Within DFT (LDA), ZrO2 (polar orthorhombic Pca2₁) doped with In on 12.5% of the cation sublattice and charge-balanced by vacancies on 3.12% of O sites (stress-free, single Zr28In4O62 special quasirandom structure, collective polarization reversal through the Pbcm intermediate with oxygen crossing the cation planes) (remark: not checked against measurements) is found to have a barrier height for polarization switching of 132.0 meV per formula unit, an energy of the switched state referenced to the as-built state, dopants staying on the same sites of 5.7 meV per formula unit and a spontaneous polarisation along c, taken as half the switched charge of 68.9 μC/cm2.
Within HSE06 on r2SCAN+rVV10 geometries, Hf0.5Zr0.5O2 (polar orthorhombic Pca2₁) doped with Al on 6.25% of the cation sublattice and charge-balanced by vacancies on 1.56% of O sites (film orientation (001), biaxial strain -2%, one Hf15Zr15Al2O63 SQS, switching path: uniform, polar ↔ spacer layer swap) (remark: not checked against measurements) is found to have a barrier height for polarization switching of 36.7 meV per formula unit.